Calculated properties

At the revTPSS level, SnPbCs2Br6 [Fm-3m, cubic] (-0.8% axial strain in the [001] direction) (remark: doubtful: the result may have an error that comes from the set-up or the analysis) shows an electron effective mass of 0.18 mₑ.
According to r²SCAN, WZ AlAs has an electron effective mass of 0.31 mₑ. In experiments on AlAs (zinc blende, F-43m), the electron mass is 0.71 m_e (density-of-states).
According to PBEsol, Al2ScGa3N6 [P31m, trigonal] (+1% (0001) biaxial strain, out-of-plane dimension fixed) has an electron effective mass of 0.23 mₑ.
According to PBE+U, Sn2ZrPb3O9 [Cmmm, orthorhombic] has an electron effective mass of 0.39 mₑ.
At the PBE level, GeO2 [C2/c, monoclinic] (+1.6% (001) biaxial strain) shows an electron effective mass of 0.48 mₑ.
According to LDA, ordered Ge0.5Si0.5O2 [Cmmm, orthorhombic] has an electron effective mass of 0.36 mₑ.
At the PBEsol level, ScInO3 [R3c] (at 9 GPa) shows an electron effective mass of 0.40 mₑ.
At the LDA level, TiZrPb2O6 [P4mm, tetragonal] (+2.4% (001) biaxial strain, out-of-plane dimension fixed) shows an electron effective mass of 0.89 mₑ.
According to PBEsol, GaCuSSe [I212121, orthorhombic] has an electron effective mass of 0.07 mₑ.
At the PBE level, Zr7Pb2O16 [R-3, rhombohedral] (remark: doubtful) shows an electron effective mass of 0.83 mₑ.
At the r²SCAN level, Ti2ZrBa3O9 [Pmm2, orthorhombic] (+1.12% shear, axes [100] and [010]) (remark: doubtful: the cell may not be fully relaxed) shows an electron effective mass of 0.81 mₑ.
At the revPBE level, ZnNa2SiO4 [Pc, monoclinic] (-2.4% (001) biaxial strain) shows an electron effective mass of 0.43 mₑ.